crystal & symmetry & case & theory & remark & result \\
\hline
Ti$_{9}$NbZn$_{2}$ & P4/mmm & magnesium replacing titanium (site 2 of 4), 1 out of 18 & hybrid DFT (HSE06) & - & density of states within about 0.4 eV of the Fermi level 0.831 states/eV per atom \\
AuAg$_{2}$S$_{2}$ & I4/mmm & nitrogen replacing sulfur, 1 out of 10 & rVV10 & - & density of states within about 0.4 eV of the Fermi level 0.291 states/eV per atom \\
Ba$_{2}$Pt$_{5}$Ga$_{4}$ & Fmmm & silicon replacing gallium, 1 out of 12 & r2SCAN+SOC & - & density of states within about 0.4 eV of the Fermi level 0.381 states/eV per atom \\
ZrNb2Co4Ge4 & Immm & - & SG4 & - & density of states within about 0.4 eV of the Fermi level 0.713 states/eV per atom \\
Zr2InN & P63/mmc & Pb substituting for In, 1 in 8 & DFT-PBEsol & - & density of states within about 0.4 eV of the Fermi level 0.406 states/eV per atom \\
CuIn$_{4}$ & C2/m & neutral nitrogen interstitial, 30-atom host supercell & DFT-PBEsol & - & density of states within about 0.4 eV of the Fermi level 0.393 states/eV per atom \\
Co$_{2}$AlSi & Fm-3m & gallium replacing silicon, 1 out of 8 & hybrid DFT (HSE06) & - & density of states within about 0.4 eV of the Fermi level 0.236 states/eV per atom; spin polarisation near the Fermi level 21.23 %; net spin moment of the cell 11.4 μB; largest spin moment on one atom 0.941 μB \\
LaRhNiSnSb & Cmme & bismuth replacing antimony, 1 out of 6 & hybrid DFT (HSE06) & - & density of states within about 0.4 eV of the Fermi level 0.433 states/eV per atom \\
ZrCuAl & P31m & - & WC & - & density of states within about 0.4 eV of the Fermi level 0.537 states/eV per atom \\
ZnInSn & F-43m & - & DFT (r2SCAN) & - & density of states within about 0.4 eV of the Fermi level 0.414 states/eV per atom \\
TiPdGe & P-62m & lead replacing germanium (next to 6 Pd and 3 Ti), dopant: Pb, 11.1% & AM05 & doubtful: the average over energy may be far from the value at the Fermi level itself, and can even change the other way & density of states within about 0.4 eV of the Fermi level 0.659 states/eV per atom \\
W$_{2}$MoAl$_{3}$N$_{6}$ & P3m1 & - & DFT-PBEsol & doubtful: the cell's symmetry or starting geometry may have kept it from a lower structure & density of states within about 0.4 eV of the Fermi level 0.398 states/eV per atom; largest spin moment on one atom 0.000 μB \\